- α-Si3N4 in P31c, lithium-for-silicon substitution, Wyckoff 6c, CN = 4 (N), d_avg = 1.74 Å: r²SCAN (remark: this charge state isn't settled) local magnetic moment on the Li atom in charge state +2, within its PAW sphere -0.01 μ_B, local magnetic moment on the Li atom in charge state 0, within its PAW sphere 0.00 μ_B
- ZnInGaO4 in R3m, lithium-for-gallium substitution: r²SCAN (remark: this charge state isn't settled) local magnetic moment on the Li atom in charge state +1, within its PAW sphere 0.00 μ_B